Simulation summary

formula	case	functional	remark	initial-state Zn 1s binding-energy shift (relative to its element's mean in the defect-free film) [eV]	initial-state Zn 1s binding-energy shift (relative to the same atom without the defect) [eV]
amorphous In-Zn-O with In:Zn = 1:2	Zn atom (bonded to 5 O; to 4 O without the defect; 3.96 Å from the defect) at an O vacancy (charge 0; the missing O was bonded to 1 In and 3 Zn; nearest metals Zn at 1.5 Å, Zn at 1.7 Å, Zn at 1.8 Å, In at 2.8 Å and In at 2.9 Å)	r²SCAN	not checked against measurements; a learned potential made the glass; with the core hole its sign may differ	-0.11	-0.31
amorphous In-Zn-O with In:Zn = 1:5	Zn atom (bonded to 4 O; 3.38 Å from the defect) at an O vacancy (charge +2; the missing O was bonded to 4 Zn; nearest metals Zn at 1.9 Å, Zn at 1.9 Å, Zn at 2.1 Å, Zn at 2.3 Å and Zn at 3.4 Å)	r²SCAN	not checked against measurements; a learned potential made the glass; includes a lasting rearrangement of the glass; without the cell's charged background, about 0.2 eV higher per unit of positive charge; with the core hole its sign may differ	0.07	0.05